| compound | symmetry | case | method | result |
|---|---|---|---|---|
| In3Al4P6As | Cm | B substituting for Al (site 3 of 4), 1 in 12 | DFT (PBEsol) | substitution energy 1.84 eV |
| LiNbO2 | P63/mmc | Pt substituting for Li, 1 in 8 | BEEF-vdW | substitution energy 5.72 eV |
| SrAu2SnS4 | I222 | (010) surface, 11.4 Å film | hybrid DFT (HSE06) | calculated electronic band gap 2.23 eV |
| CoAl7 | P2/m | - | DFT (LDA) | electronic density of states near the Fermi level (within about 0.4 eV) 0.466 states/eV per atom |